First-principles data

Compound & Symmetry & Theory & Remark & ΔH_mix relative to SrCu2B2O6 (I4/mcm) and BaCu2B2O6 (I4/mcm) [meV/atom] \\
\hline
Cu4SrBaB4O12 & I422 & SCAN & not the ground state; doubtful: it includes the strain energy of another functional's geometry & 1.587 \\